Computed values

Calculations on BaZrP2 (space group P4/nmm) with hybrid DFT (HSE06) yield a calculated Eg of 0.00 eV.
With r²SCAN+rVV10, we obtain for the TiV5C3 (10-1) surface (space group C2/m, No. 12) a work function of 3.45 eV.
With DFT (r2SCAN), we obtain for Mn3Ni5 (space group Cmmm, No. 65) a shear modulus μ of 95 GPa and a Young's modulus of elasticity of 241 GPa.
With DFT (r2SCAN), we obtain for CaSnF6 (space group P-31c, No. 163) a CB to CB+1 separation ΔE at the CBM k-point of 0.96 eV, a closest approach in energy of the top valence band to the next lower band around the VBM of 0.00 eV, a minimum eigenvalue of the hole effective-mass tensor of 30.00 m₀, a mh* along the heaviest direction of 43.51 m₀, a splitting between the spin-up and spin-down valence band maxima of 0.00 eV and a splitting between the top two valence bands at the VBM of 0.00 eV.
When Sr2SiO4 (Pnma) is measured, the formation enthalpy is -3.413 eV/atom (orthorhombic, 298 K). Calculations on Sr2SiO4 (space group Pnma) with DFT (r2SCAN) yield a formation energy from the elements of -3.24 eV atom⁻¹.
Calculations on SrHgTe2 (space group P3m1, No. 156) with r²SCAN+rVV10 yield a calculated density of 6.14 g/cm^3, an energy relative to competing phases of 148 meV/atom and a cohesive energy of the solid of 2.88 eV atom⁻¹.
Calculations on ordered Li2Cd0.5Zn0.5In2Se2S3 (space group P2_1/m, No. 11) with hybrid DFT (HSE06) yield a calculated Eg of 2.39 eV.
Calculations on Mg22Ti6O27 (space group Cmmm, No. 65) with DFT (r2SCAN) yield a shear modulus μ of 128 GPa and a Young's modulus of elasticity of 310 GPa.
Calculations on the (11-21) facet of transjordanite (dinickel phosphide) with RPBE yield a H adsorption energy (RPBE) of -0.33 eV, a RPBE Ead(OH) of 0.00 eV and a ΔE_H* − ΔE_OH* from RPBE of -0.33 eV.
With DFT (r2SCAN), we obtain for the marcasite-type cobalt ditelluride (110) surface a surface energy γ of 0.56 J/m².
With DFT (r2SCAN), we obtain for CsTa2WTeSe3S2 (space group Amm2, No. 38) a magnetization M of 0.00 Bohr magnetons per atom.
Calculations on the PaV2Si2C (101) surface (space group P4/mmm, No. 123) with DFT (r2SCAN) yield a surface energy γ of 2.23 J/m².
With DFT (r2SCAN), we obtain for the PrAu2Al2 (112) surface (space group P4/nmm, No. 129) (remark: on (112), nearest to Al) a dissociative chemisorption energy of NH3 with fragments on neighbouring sites at the r²SCAN level of -1.84 eV.
Calculations on a neutral tellurium vacancy in InGeTe (space group R-3m, No. 166) (μ_Te at the Te-rich limit) with r²SCAN+rVV10 yield a defect formation energy of 1.92 eV.
With DFT (r2SCAN), we obtain for MgIn2GeN4 (space group I-42m, No. 121) a magnetization M of 0.00 Bohr magnetons per atom.
With DFT (r2SCAN), we obtain for Sr2LaSb3O11 (space group Pn-3) a bulk modulus K of 119 GPa.
Calculations on BaC3F (space group P-3m1, No. 164) with DFT (r2SCAN) yield a formation energy from the elements of -1.31 eV atom⁻¹.
With learned potential, on a structure that it relaxed and DFT didn't, we obtain for the Ti4WC4N (10-110) surface (space group R-3m, No. 166) an E_ads(H) from an ML potential on its own relaxed geometry without DFT relaxation of -0.10 eV, an E_ads(N) from an ML potential on its own relaxed geometry without DFT relaxation of 0.15 eV and a ΔE_H* − ΔE_N* (ML potential, geometry relaxed by the same potential and not by DFT) of -0.26 eV.
With hybrid DFT (HSE06), we obtain for LiY2SbO6 (space group R3) a calculated Eg of 5.49 eV.
Calculations on Sc3Ta2S10 (space group C2/m, No. 12) with r²SCAN+D4 yield a V/N of 21.6 A^3/atom.
Calculations on LuAlTe3 (space group Pnma, No. 62) with HSE06+D3 yield a calculated direct band gap of 1.71 eV, a calculated Eg (with SOC) of 1.42 eV, a calculated density of 6.08 g/cm^3 and an energy relative to competing phases of -2 meV/atom.
Calculations on LiTiZn2 (space group Fm-3m, No. 225) with DFT (r2SCAN) yield a calculated Eg of 0.00 eV.
Calculations on KV2Mo2O8(AsO4) (space group P-1) with r²SCAN+rVV10 yield a V/N of 14.8 A^3/atom.
With DFT (r2SCAN), we obtain for the B-tantala (111) surface (space group C2/c, No. 15) an ionization energy of 7.62 eV.
With r²SCAN+D4, we obtain for GaSeI (space group R3m, No. 160) a formation energy from the elements of -0.60 eV atom⁻¹.
Calculations on Ni2In2Sn (space group P-3m1) with DFT (r2SCAN) yield a calculated density of 8.77 g/cm^3, an energy relative to competing phases of 46 meV/atom, a cohesive energy of the solid of 3.62 eV atom⁻¹ and a Fermi-level density of states of 0.27 per eV per atom.
With DFT (r2SCAN), we obtain for copper germanide (space group Pm-3m, No. 221) a formation energy from the elements of 0.03 eV atom⁻¹.
With DFT (r2SCAN), we obtain for a neutral Sn vacancy in MgSnI4 (space group P2/m) a change in total cell magnetization due to one vacancy of 0.00 μB.
Calculations on NaCa2CoN3 (space group Cmcm, No. 63) with hybrid DFT (HSE06) yield a calculated direct band gap of 1.49 eV.
With r²SCAN+rVV10, we obtain for CsSc3Te5 (space group P2_1/m, No. 11) a shear modulus μ of 19 GPa and a Young's modulus of elasticity of 49 GPa.
Calculations on the La3AgSnS7 (10-12) surface (space group P6_3, No. 173) with r²SCAN+rVV10 yield a surface energy γ of 0.82 J/m².
With r²SCAN+rVV10, we obtain for the Bi2O5 (001) surface (space group C2/c, No. 15) a surface energy γ of 0.73 J/m².